Compound; Symmetry; Theory; Remark; Result
K2TlF5; Pnma; r²SCAN; -; "mean Bader effective charge Q_B of K 0.89 e; mean Bader effective charge Q_B of Tl 1.93 e; mean Bader effective charge Q_B of F -0.74 e"
monoclinic Y₂SnSe₄; C2/m; r2SCAN+rVV10; -; "mean Bader effective charge Q_B of Y 1.95 e; mean Bader effective charge Q_B of Sn 1.01 e; mean Bader effective charge Q_B of Se -1.23 e"
LaRhPtP2; P4/nmm; r²SCAN; -; bulk elastic modulus 154 GPa
monoclinic Y₂Ni₂Ga; C2/c; r²SCAN; metallic, and in good metals electrons carry most of the heat; "K/μ 2.66; v_l 4.69 km s⁻¹; sound velocity v_T (shear mode) 2.35 km s⁻¹; average sound speed v_avg 2.63 km s⁻¹; Debye temperature 297 K; minimum lattice thermal conductivity κ_min 0.75 W m⁻¹ K⁻¹"